{"formula": "Lu2Tl2SSe3", "sg": "P3m1, #156", "xc": "PET-OMAD-S (machine-learned potential)", "shear modulus (Hill average) [GPa]": 19.74, "Young's modulus (Hill average) [GPa]": 51.50, "elastic constant C11 [GPa]": 63.82, "elastic constant C12 [GPa]": 30.39, "elastic constant C13 [GPa]": 31.44, "elastic constant C33 [GPa]": 83.65}
{"formula": "CdAl2SeTe3", "sg": "P1, #1", "xc": "PET-OMat-S (machine-learned potential)", "shear modulus (Hill average) [GPa]": 16.39, "Young's modulus (Hill average) [GPa]": 40.99, "Poisson's ratio (Hill average)": 0.250, "longitudinal speed of sound in a polycrystal [km/s]": 3.254, "transverse speed of sound in a polycrystal [km/s]": 1.878, "elastic Debye temperature [K]": 195.4}
{"formula": "Cs2RuClBr5", "sg": "I4mm, #107", "xc": "PET-OMat-S (machine-learned potential)", "shear modulus (Hill average) [GPa]": 5.09, "Young's modulus (Hill average) [GPa]": 12.65, "elastic constant C11 [GPa]": 15.33, "elastic constant C12 [GPa]": 2.64, "elastic constant C13 [GPa]": 5.86, "elastic constant C33 [GPa]": 14.16}
{"formula": "AgInSn2", "sg": "P4/mmm, #123", "xc": "PET-OMat-S (machine-learned potential)", "shear modulus (Hill average) [GPa]": 20.03, "Young's modulus (Hill average) [GPa]": 51.93, "elastic constant C11 [GPa]": 76.01, "elastic constant C12 [GPa]": 12.32, "elastic constant C13 [GPa]": 34.66, "elastic constant C33 [GPa]": 69.06}
{"formula": "PdPtAgS3", "sg": "C2/m", "xc": "DFT (PBEsol)", "shear modulus (Hill average) [GPa]": 22.38, "Young's modulus (Hill average) [GPa]": 60.97, "highest zone-centre vibration of the computed cell [cm⁻¹]": 352.6, "energy of mixing from Pd2AgS3 and Pt2AgS3 in the P-3m1 structure [meV/atom]": -3.597, "Poisson's ratio (Hill average)": 0.362, "longitudinal speed of sound in a polycrystal [km/s]": 3.634}
{"formula": "HfPtSSe3", "sg": "P3m1, #156", "xc": "rVV10", "shear modulus (Hill average) [GPa]": 24.09, "Young's modulus (Hill average) [GPa]": 60.24, "elastic constant C11 [GPa]": 129.1, "elastic constant C12 [GPa]": 34.30, "elastic constant C13 [GPa]": 17.50}
{"formula": "Mg4RhPd", "sg": "P4/mmm, #123", "xc": "PET-OMAD-S (machine-learned potential)", "shear modulus (Hill average) [GPa]": 37.47, "Young's modulus (Hill average) [GPa]": 94.60, "elastic constant C11 [GPa]": 115.2, "elastic constant C12 [GPa]": 64.50, "elastic constant C13 [GPa]": 51.52, "elastic constant C33 [GPa]": 66.79}
{"formula": "MgGe2O5", "sg": "Cmcm, #63", "xc": "SevenNet-l3i5 (machine-learned potential)", "shear modulus (Hill average) [GPa]": 72.95, "Young's modulus (Hill average) [GPa]": 189.8, "Poisson's ratio (Hill average)": 0.301, "longitudinal speed of sound in a polycrystal [km/s]": 7.395, "transverse speed of sound in a polycrystal [km/s]": 3.947, "elastic Debye temperature [K]": 589.1}
{"formula": "Cu2Hg2In2Te3S3", "sg": "P1", "xc": "MACE-MPA-0 (machine-learned potential)", "shear modulus (Hill average) [GPa]": 14.85, "Young's modulus (Hill average) [GPa]": 39.75, "highest zone-centre vibration of the computed cell [cm⁻¹]": 270.8, "energy of mixing from CuHgInTe3 and CuHgInS3 in the Cm structure [meV/atom]": 22.71, "Poisson's ratio (Hill average)": 0.339, "longitudinal speed of sound in a polycrystal [km/s]": 3.173}
{"formula": "TaVCrRu", "sg": "P4mm, #99", "xc": "MACE-MPA-0 (machine-learned potential)", "shear modulus (Hill average) [GPa]": 106.9, "Young's modulus (Hill average) [GPa]": 281.1, "elastic constant C11 [GPa]": 441.0, "elastic constant C12 [GPa]": 155.4, "elastic constant C13 [GPa]": 163.9, "elastic constant C33 [GPa]": 420.2}
{"formula": "AlGa2B2P5", "sg": "Imm2, #44", "xc": "SevenNet-0 (machine-learned potential)", "shear modulus (Hill average) [GPa]": 35.84, "Young's modulus (Hill average) [GPa]": 94.74, "highest zone-centre vibration of the computed cell [cm⁻¹]": 575.9, "energy of mixing from Al3B2P5 and Ga3B2P5 in the Imm2 structure [meV/atom]": -2.664, "Poisson's ratio (Hill average)": 0.322, "Vickers hardness (empirical estimate) [GPa]": 5.413}
{"formula": "TiCu3In2", "sg": "P4/mmm, #123", "xc": "MACE-MPA-0 (machine-learned potential)", "shear modulus (Hill average) [GPa]": 20.52, "Young's modulus (Hill average) [GPa]": 56.84, "elastic constant C11 [GPa]": 95.46, "elastic constant C12 [GPa]": 75.01, "elastic constant C13 [GPa]": 77.32, "elastic constant C33 [GPa]": 90.85}
{"formula": "SnSi4C5", "sg": "P3m1", "xc": "PET-MAD-S 1.6 (machine-learned potential)", "shear modulus (Hill average) [GPa]": 148.8, "Young's modulus (Hill average) [GPa]": 356.0, "elastic constant C11 [GPa]": 416.5, "elastic constant C12 [GPa]": 102.4, "elastic constant C13 [GPa]": 59.37, "elastic constant C33 [GPa]": 484.1}
{"formula": "strontium diphosphate (Sr2P2O7)", "sg": "C2/m, #12", "xc": "MACE-MPA-0 (machine-learned potential)", "shear modulus (Hill average) [GPa]": 30.46, "Young's modulus (Hill average) [GPa]": 81.02, "Poisson's ratio (Hill average)": 0.330, "longitudinal speed of sound in a polycrystal [km/s]": 5.881, "transverse speed of sound in a polycrystal [km/s]": 2.962, "elastic Debye temperature [K]": 399.3}
{"formula": "SrYIr4", "sg": "F-43m, #216", "xc": "PET-OMat-S (machine-learned potential)", "shear modulus (Hill average) [GPa]": 57.66, "Young's modulus (Hill average) [GPa]": 155.2, "elastic constant C11 [GPa]": 231.1, "elastic constant C12 [GPa]": 136.5, "elastic constant C44 [GPa]": 65.82, "Poisson's ratio (Hill average)": 0.346}
{"formula": "CaZnCl4", "sg": "I4_1/a, #88", "xc": "DFT (PBEsol)", "shear modulus (Hill average) [GPa]": 15.58, "Young's modulus (Hill average) [GPa]": 41.55, "elastic constant C11 [GPa]": 72.85, "elastic constant C12 [GPa]": 32.81, "elastic constant C13 [GPa]": 28.02, "elastic constant C33 [GPa]": 55.68}